Computed values

Compound & Symmetry & System & Theory & Remark & Result \\
\hline
heavily doped Si (Fd-3m) with S substituting for 0.781% of the host atoms (3.9×10²⁰ cm⁻³) & - & ordered neutral dopants, r2SCAN lattice parameters of the pristine host, site symmetry -43m & r²SCAN & not checked against measurements & interatomic distance from S averaged over its first nearest neighbors (1NN) 2.458 angstrom; displacement of the S atom from its ideal lattice site 0.00 angstrom; average first-shell distance around the replaced atom in the undoped lattice 2.357 angstrom \\
HfZrO$_{4}$ & Pc & La-N pair (La$_{Zr}$–N$_{O}$), polar orthorhombic phase, Hf and Zr in alternate (001) planes, charge +1, spin 1/2, on the O site with 2 Hf and 2 Zr at a mean 2.19 Å, about C1 symmetry, nucleus: O with 2 Zr at 2.01 to 2.24 Å and 1 Hf at 2.10 Å, 2.63 Å from the atom with the most spin & HSE06 & - & p-projected spin magnetization within the atom's PAW sphere 0.020 electrons \\
fluorine-assisted abstraction H$_{2}$O* + F* → HF* + OH* on Ir(211) precovered with 12.8 F per nm² & - & cell cross-section 1.09 nm^2 & rev-vdW-DF2 & the layer rearranges into a higher form than its reference, and a lower one may exist & r(O···H) of the scissile bond in the transition structure 1.96 angstrom; H-F bond length in the transition state (forming bond) 0.97 angstrom; TS imaginary mode frequency with a frozen slab (absolute value) 508 cm-1; net QTAIM charge on the adsorbate in the transition state -0.21 e; ZPE correction to E$_{a}$,fwd -0.08 eV \\
gas-phase ligand exchange between SiH$_{2}$Br$_{2}$ and BH$_{3}$ to form SiH$_{3}$Br and BH$_{2}$Br & - & - & ωB97M-V//ωB97X-D3(BJ) & not checked against measurements & activation enthalpy ΔH‡ at 298 K for the singlet pathway from isolated reactants 40.2 kJ/mol \\
amorphous indium gallium zinc oxide with an atomic ratio of In:Ga:Zn = 1:1:2 & - & O atom (neighbours Ga at 1.85 Å (which has 5 O), In at 2.10 Å (5 O), In at 2.15 Å (6 O), Zn at 2.38 Å (5 O)), melt-quench model no. 5, without defects, 1 eV smearing, energy calibration from the experimental ZnO peak position & r2SCAN with a full core hole & not checked against measurements; a learned potential made the glass & O K-edge XANES peak height (absolute cross section, peak 1 of 3) 0.87 Mb; peak absorption cross section at the oxygen K edge (2nd peak out of 3) 1.18 Mb; σ$_{peak}$ (O K-edge XAS, peak 3 of 3) 0.75 Mb \\
monoclinic HfO$_{2}$ & - & C-vacancy pair (C$_{O}$–V$_{O}$), O sites: CN = 4 to Hf, d$_{avg}$ = 2.20 Å, and CN = 3 to Hf, d$_{avg}$ = 2.08 Å, M = 1 μB (q = -1), 0 μB (q = -2), metastable at q = -2 & DD-r2SCAN & such values missed their lab check & reorganisation energy λ for q = -1, starting at the q = -2 equilibrium geometry 1.01 eV; mean number of phonons emitted (Huang–Rhys factor) on relaxing in charge state -1 from the charge -2 geometry 34; effective mode energy in charge state -1, one-dimensional -1/-2 configuration coordinate 24 meV; reorganisation energy λ for q = -2, starting at the q = -1 equilibrium geometry 0.93 eV; mean number of phonons emitted (Huang–Rhys factor) on relaxing in charge state -2 from the charge -1 geometry 31; effective mode energy in charge state -2, one-dimensional -1/-2 configuration coordinate 23 meV \\
cubic Y$_{2}$O$_{3}$ & Ia-3 & Bi dopant on an Y site (Bi$_{Y}$), on Y bonded to 6 O at 2.28 Å on average, magnetization 1 μB per cell at charge -3 and 0 μB per cell at charge -4 & DD-r2SCAN & one charge is never the lowest (negative U); it has rearranged away from the named sites; the same atoms are lower as another defect; the host also self-traps holes; such values missed their lab check & vertical emission energy for radiative hole capture at charge state -4 4.90 eV \\
HfO$_{2}$/GaAs(110) with As_Ga near the interface & - & d = 4.9 Å from interface 2 into GaAs, bottom (110) face of GaAs facing HfO$_{2}$, 4-fold As coordination & HSE06 & one site in one model; one charge is only metastable; this method missed its lab check & ε(0/-1) − E$_{VBM}$, GaAs 1.57 eV; energy from the 0/-1 defect transition level up to the GaAs CBM -0.32 eV; (0/-1) charge transition level above the VBM of amorphous HfO$_{2}$ 4.74 eV; trap depth below the conduction band of amorphous HfO$_{2}$, 0/-1 transition 0.82 eV \\